First-principles data

formula; symmetry; case; theory; remark; ionisation energy [eV]
SiGe2N4(010) surface; P2_1/m; thickness t = 6.0 Å; HSE06@PBE; -; 7.0
ordered Sn0.5Ge0.5Se0.25S1.75; -; ultrathin sheet; HSE03; doubtful; 6.9
ordered InP0.5As0.5(11-20) surface; R3m; thickness t = 8.6 Å; DFT-r2SCAN; -; 5.3
Sn2PtS3Se3; Cm; ultrathin sheet, 1L; r²SCAN+rVV10; doubtful; 5.9